First-principles data

[PBE+U] LiAgV2O6 in C2/c: a-axis length = 10.59 Å, b-axis length = 10.41 Å, lattice constant c = 5.851 Å, lattice angle β of the conventional cell = 114.0 deg
[r²SCAN] ordered Ta0.5Nb0.5C in P-6m2: cell volume per atom = 13.1 Å³/atom
[PET-OMat-S+D3(BJ) (machine-learned potential)] Mg2Br3I in P3m1, at 3 GPa: cell volume per atom = 25.3 Å³/atom
[HSE06@PBE] ordered W0.75Mo0.25Se2 in Pmm2, +1.6% uniaxial strain along [100]: computed smallest direct gap = 1.588 eV
[HSE06] ordered K0.5Li0.5Te in P63/mmc, at 3 GPa: computed smallest direct gap = 0.441 eV
[MACE-MPA-0 (machine-learned potential)] CdIn2SnO6 in P-6m2: single-crystal elastic constant C44 = 34.33 GPa, Poisson's ratio (Hill) = 0.415
[r²SCAN] rutile VO2 in P42/mnm (remark: doubtful): electronic DOS in a window of about ±0.2 eV centered on the Fermi energy = 0.814 states/eV per atom
[PBEsol] CdZnGa4O8 in F-43m: me* = 0.21 m_0